r2SCAN meta-GGA run on WMnFeGa (P4_222) finished: mean density of states in a window of roughly ±0.4 eV centred on EF = 0.408 states/eV per atom, E − E(F-43m ordering) = 74.99 meV atom⁻¹
GGA-PBEsol run on Sb4S2SeTe3 (Imm2) finished: average volume per atom = 27 Å³/atom
optB88-vdW run on C12H32N2Se9 (C2) finished: average volume per atom = 13 Å³/atom
GGA-PBEsol run on Ni4AuIn (C2/m) finished: average volume per atom = 13 Å³/atom
GGA-PBEsol run on Sr5Bi2OS (P4/mmm) finished: stiffness matrix element C13 = 21.85 GPa, stiffness matrix element C33 = 85.31 GPa, stiffness matrix element C44 = 23.50 GPa, VRH Poisson's ratio = 0.230, polycrystalline longitudinal sound velocity = 3.829 km s⁻¹, shear sound speed (polycrystalline) = 2.267 km s⁻¹
GGA-PBEsol run on Co4Ni5 (I4/mmm) finished: cell parameter a = 7.353 Å, cell length c = 3.451 Å, volumetric mass density = 9.420 g cm⁻³, nearest-neighbor distance averaged over all atoms = 2.419 Å
optB88-vdW run on Nb2Sn3S10 (C2/m), +4.5% shear strain between [010] and [100] finished: electron effective mass m* = 0.96 m₀
GGA-PBEsol run on Ba2Sc2S5 (Ima2), on the lattice of Ba2Lu2S5 finished: direction-averaged hole mass mh (harmonic mean) = 0.477 m₀
r2SCAN meta-GGA run on InGaS3 (P6_1), -1% equibiaxial strain in (0001) finished: strain energy Es = 1.187 meV atom⁻¹, average in-plane stress (σxx + σyy)/2 (tensile > 0) = -0.689 GPa
GGA-PBEsol run on MgNiN (P4/mmm) finished: average volume per atom = 11 Å³/atom
MACE-MPA-0 (machine-learned potential) run on CaSnZn2O4 (Pmm2) (remark: without LO-TO splitting) finished: highest Γ-point phonon frequency = 489 cm^-1
r2SCAN meta-GGA run on KBaP (F-43m) finished: electron effective mass m* = 0.28 m₀
GGA-PBEsol run on BaRuN3 (C2/m) finished: formation enthalpy = -0.3 eV per atom
MACE-MPA-0 (machine-learned potential) run on MoCo5 (Cmmm), -3% biaxial strain in the (100) plane finished: average volume per atom = 11 Å³/atom
optPBE-vdW run on Mg4Ta2Pd3Pt3 (P4/mmm) finished: bulk modulus K = 132 GPa
MACE-MPA-0 (machine-learned potential) run on MgLi2GeS4 (I-42m) finished: arithmetic mean of the Voigt and Reuss shear moduli = 18.70 GPa, Young's modulus E in the Hill approximation = 48.32 GPa, stiffness matrix element C11 = 59.80 GPa, stiffness matrix element C12 = 37.60 GPa, stiffness matrix element C13 = 28.66 GPa, stiffness matrix element C33 = 45.78 GPa